formula & space group & functional & remark & result \\
\hline
Cd2InBi5 & Cm & r2SCAN+rVV10 & - & E_f 0.1 eV/atom \\
Fe8NbTa3 & R3m & DFT (r2SCAN) & - & Ta 5d contribution to N(E_F) in states per eV per Ta atom 1.44; Nb 4d contribution to N(E_F) in states per eV per Nb atom 1.79; Fe 3d contribution to N(E_F) in states per eV per Fe atom 0.61 \\
Al4RhMn3 & P2/m & DFT (r2SCAN) & - & rigidity modulus 65.2 GPa; Young's modulus E 163 GPa; lateral contraction ratio ν 0.25; ρ_calc 5.71 g/cc; B 107 GPa; universal elastic anisotropy index 4.4 \\
CdFeS2O8 & C2/m & r2SCAN+U & - & number of electrons in occupied 4d states per Cd atom 10; band center ε_4d − E_VBM of occupied Cd states -7.56 eV; number of electrons in occupied 3d states per Fe atom 6.2; band center ε_3d − E_VBM of occupied Fe states -3.13 eV; number of electrons in occupied 3p states per S atom 1.2; band center ε_3p − E_VBM of occupied S states -7.75 eV \\
IrCo & Pmmn & DFT (r2SCAN) & - & Co atomic magnetic moment μ(Co) 2.06 μB; Ir atomic magnetic moment μ(Ir) 0.34 μB \\
C24H28B2N4Ni & P-1 & r2SCAN+rVV10 & - & density of states effective mass for electrons 3.9 mₑ; effective DOS N_c (T = 300 K) 1.9e+20 per cm³; splitting between the lowest and second-lowest conduction bands 0.08 eV; density of states effective mass of holes 24 mₑ; 300 K effective density of valence-band states N_V 2.9e+21 per cm³; VB1–VB2 splitting 0.70 eV \\
MnCaO2Cl & C2/m & r2SCAN+U & - & number of electrons in occupied 3d states per Mn atom 4.9; band center ε_3d − E_VBM of occupied Mn states -3.31 eV; number of electrons in occupied 2p states per O atom 5.2; band center ε_2p − E_VBM of occupied O states -2.99 eV; number of electrons in occupied 3p states per Cl atom 5.8; band center ε_3p − E_VBM of occupied Cl states -2.63 eV \\
Ir3Ca2Ge4 & Cmce & DFT (r2SCAN) & - & ε_2^inter(0.5 eV) 70; ε_2^inter(0.75 eV) 47; ε_2^inter(1 eV) 37; ε_2^inter(1.25 eV) 28; ε_2^inter(1.5 eV) 17; ε_2^inter(2 eV) 15 \\
C3H9SBr & P21/m & r2SCAN+rVV10 shifted to the HSE06 gap & - & energy at which direct absorption first reaches 1 per micrometre 5.58 eV; calculated absorption onset relative to the band gap 0.11 eV; energy at which direct absorption first reaches 10 per micrometre 5.78 eV; coefficient of direct absorption for 589 nm light 0.00 per μm; ideal solar conversion efficiency of a 0.5 micron thick PV cell without phonon-assisted absorption 0.0 % \\
La4GeTeSe2 & P2/m & r2SCAN+rVV10 & - & color coordinate L* 59; CIELAB red-green coordinate a* 1; b* value 0.00; CIELAB chroma 1 \\
HI2 & C2/m & r2SCAN+rVV10 & - & number of electrons in occupied 1s states per H atom 1.0; occupied H 1s band center relative to the Fermi level -5.37 eV; number of electrons in occupied 5p states per I atom 5.0; occupied I 5p band center relative to the Fermi level -2.07 eV \\
Cu2P8Se3I2 & Pbcm & r2SCAN+rVV10 & - & electron effective mass m* 0.86 mₑ \\
RuCaO4 & I41/amd & DFT (r2SCAN) & - & Ru quadrupolar coupling constant C_Q (absolute value) 64.1 MHz; highest-frequency Ru NQR line 19.2 MHz; electric field gradient V_zz at O 9.48 ×10²¹ V/m²; O quadrupolar asymmetry parameter η_Q 0.01; O quadrupolar coupling constant C_Q (absolute value) 5.87 MHz; highest-frequency O NQR line 1.76 MHz \\
Ag5Se2F2 & C2/m & DFT (r2SCAN) & - & E_f -0.6 eV/atom \\
VCe2O2Se2 & C2/m & DFT (r2SCAN) & - & energy above the hull (EAH) 0.0 meV atom⁻¹; E_coh per atom 6.01 eV/atom; ρ_calc 6.34 g/cc \\
TiCsCl5 & Imm2 & r2SCAN+rVV10 shifted to the HSE06 gap & - & refractive index n along [100] at λ = 589 nm 1.82; refractive index along the b axis at 589 nm 1.71; real part of the refractive index for E ∥ c at 589 nm 1.74 \\
Sn2Al2Sr2Ba & Immm & DFT (r2SCAN) & - & volume 33 A^3/atom \\
AlNi6La2 & P-3m1 & DFT (r2SCAN) & - & average Bader volume of La 19.7 Å3; average Bader volume of Ni 15.4 Å3; average Bader volume of Al 9.0 Å3 \\
Ag2Ca2F7 & C2/m & DFT (r2SCAN) & - & Ag 4d contribution to N(E_F) in states per eV per Ag atom 0.88; Ca 3d contribution to N(E_F) in states per eV per Ca atom 0.008; F 2p contribution to N(E_F) in states per eV per F atom 0.13 \\
Ni12Fe3Nb & P4/mmm & DFT (r2SCAN) & - & number of electrons in occupied 4d states per Nb atom 4.4; occupied Nb 4d band center relative to the Fermi level -3.68 eV; number of electrons in occupied 3d states per Fe atom 6.5; occupied Fe 3d band center relative to the Fermi level -3.88 eV; number of electrons in occupied 3d states per Ni atom 8.8; occupied Ni 3d band center relative to the Fermi level -2.44 eV \\
Ce2RbS6 & Immm & r2SCAN+rVV10 & - & E_f -1.7 eV/atom \\
RbAgS3 & C2/c & r2SCAN+rVV10 shifted to the HSE06 gap & - & calculated absorption onset relative to the band gap 0.47 eV; energy at which direct absorption first reaches 10 per micrometre 2.83 eV; coefficient of direct absorption for 589 nm light 0.00 per μm; ideal solar conversion efficiency of a 0.5 micron thick PV cell without phonon-assisted absorption 10.9 % \\
IrNiSr2Ge2 & Ibam & r2SCAN+rVV10 & metallic, and in good metals electrons carry most of the heat & B/G 1.26; longitudinal wave velocity 3.26 km/s; shear-wave speed c_s 2.02 km/s; mean acoustic wave velocity 2.23 km/s; Debye temperature 230 K; minimum lattice thermal conductivity κ_min 0.49 W/mK \\
Na2UO9P2 & Pna21 & r2SCAN with spin–orbit coupling & - & hole-band spin splitting 4 meV; spin splitting Δ_CB 0.00 meV \\
SrAuZn2Si & Imm2 & DFT (r2SCAN) & - & electric field gradient V_zz at Sr 1.08 ×10²¹ V/m²; Sr quadrupolar asymmetry parameter η_Q 0.69; Sr quadrupolar coupling constant C_Q (absolute value) 7.93 MHz; highest-frequency Sr NQR line 1.27 MHz; electric field gradient V_zz at Si 1.78 ×10²¹ V/m²; Si quadrupolar asymmetry parameter η_Q 0.51 \\
PuBa5N4H2 & Amm2 & DFT (r2SCAN) & - & 300 K effective density of valence-band states N_V 2.4e+20 per cm³; separation of the two highest valence bands in the VBM spin channel 0.00 eV; E_VBM − E_VBM(opposite spin) 0.34 eV \\
TiHf4Sc3N8 & R-3m & DFT (r2SCAN) & - & worst-axis resistivity scaling figure of merit ρ_0 × λ 11.9 ×10⁻¹⁶ Ω m² \\
V2CrO5 & Cc & hybrid DFT (HSE06) & - & calculated smallest direct band-gap energy E_g,dir 1.82 eV \\
Ca2N2I & C2/c & DFT (r2SCAN) & - & electric field gradient V_zz at Ca 2.27 ×10²¹ V/m²; Ca quadrupolar asymmetry parameter η_Q 0.67; Ca quadrupolar coupling constant C_Q (absolute value) 2.24 MHz; highest-frequency Ca NQR line 0.457 MHz; electric field gradient V_zz at N -7.14 ×10²¹ V/m²; N quadrupolar asymmetry parameter η_Q 0.12 \\
Ga3ZnCa4 & Pmm2 & DFT (r2SCAN) & - & ε_2^inter(3 eV) 7.6; ε_2^inter(5 eV) 5.4 \\
ScAg2Ga2 & R-3m & DFT (r2SCAN) & - & worst-axis resistivity scaling figure of merit ρ_0 × λ 21.5 ×10⁻¹⁶ Ω m² \\
K2NiWO10P2 & P41212 & r2SCAN+U & - & 300 K effective density of valence-band states N_V 4.6e+20 per cm³; separation of the two highest valence bands in the VBM spin channel 0.00 eV; E_VBM − E_VBM(opposite spin) 0.07 eV \\